Computed values

formula & case & method & remark & reaction energy (from the separated reactants to the separated products) [eV] & reaction energy (from the separated reactants to the separated products, with the surface annealed) [eV] \\
\hline
amorphous HfO2 with 6.7 OH per nm², carrying the product of O-H* + Ru(EtCp)(dmpd) → O-Ru(EtCp)* + Hdmpd & reaction Ru(EtCp)* + H2 → RuH* + EtCpH, 1.19 nm² cell & HSE06-D3(BJ)//r2SCAN+rVV10 & not checked against measurements; one patch of a glass that a learned potential made; the reference surface relaxed to a lower form & 3.17 & 2.66 \\